Simulation summary

r2SCAN+rVV10 predicts that m-Hf0.5Zr0.5O2 (P21/c) (clamped to the polar phase's (011) plane at 0% biaxial strain, in its own lowest orientation, one quasi-random Hf16Zr16O64 cell) has an average Born effective charge of Hf of 5.23 e, an average Born effective charge of Zr of 5.29 e and an average Born effective charge of O of -2.63 e.